Calculated properties

formula & case & theory & remark & Arrhenius activation energy of the reaction from the adsorbed state (250 °C) [eV] & log10 of the prefactor of the reaction from the adsorbed state in s⁻¹ (250 °C) & log10 of the rate constant of the reaction from the adsorbed state in s⁻¹ (250 °C) & log10 of the reverse rate constant in s⁻¹ (250 °C) & log10 of the reaction probability per collision (250 °C) \\
\hline
methyl-functionalized amorphous SiO$_2$ (model of SiOCH) with 2.8 Si-CH$_3$/nm² and 1.4 OH/nm² & reaction O-H* + GeH4 → O-GeH3* + H2, at a gas pressure of 10 Pa, in a 1.45 nm² simulation cell & transition-state theory on r2SCAN+rVV10 & this method missed its lab check on sticking probabilities; one patch of a glass that a learned potential made; the slab may have a lower form & 1.90 & 11.4 & -7.0 & -9.4 & -19.1 \\